First-principles data

Within hybrid DFT (HSE06), a freestanding sheet of ZrHf3Se4Te4 (ε_biax = +1.5% in plane) is found to have a theoretical direct band gap of 0.537 eV.
SnSiO4 (Pc) was studied in GW (G₀W₀@PBEsol), where its theoretical direct band gap equals 5.282 eV.
Within DFT-PBE, Pb2STe (R-3m) is found to have a theoretical direct band gap of 0.520 eV.
Within DFT-PBE, a freestanding sheet of antimony(III) telluride (uniaxial ε = +0.8% along the shortest lattice translation) is found to have a theoretical direct band gap of 0.836 eV.
tetragonal perovskite PTO was studied in GW (G₀W₀@PBEsol), where its theoretical direct band gap equals 4.009 eV.
Within DFT-PBE, Zr3GeO8 (I-42m) (+0.8% isotropic strain within the (001) plane) is found to have a theoretical direct band gap of 4.168 eV.
Within hybrid DFT (HSE06), SiGe (P3m1) is found to have a theoretical direct band gap of 1.257 eV.
LiPS3 (C2/m) was studied in HSE06@PBE, where its theoretical direct band gap equals 3.178 eV.